Formula	Symmetry	Case	experiment	Theory	Result
Ba2CrS4	P21/m, no. 11	(10-1) slab	-	the study of adsorption in HSE06 (starting from r²SCAN's structures)	H adsorption energy (HSE06) 0.10 eV
LaB6 (lanthanum hexaboride)	Pm-3m, no. 221	-	density 4.72 g/cm³ (cubic, CsCl type), cohesive energy 6.249 eV per atom (atomisation enthalpy at 298 K, laser-induced fluorescence)	r2SCAN	theoretical density 4.72 g cm⁻³; energy relative to the most stable decomposition products -183 meV/atom; cohesive energy per atom 6.50 eV per atom; DOS at the Fermi level 0.11 per eV per atom
NiCrO3(SeO4)	P21, no. 4	-	-	r²SCAN+U	bulk elastic modulus 35 GPa
Ta2MoC3	C2/m, no. 12	dilute O impurity	-	r2SCAN	C-site substitutional solution enthalpy of O -3.39 eV; E_sol(O_C) at the solubility limit 0.47 eV; volume change per O atom substituting for C 2.3 Å^3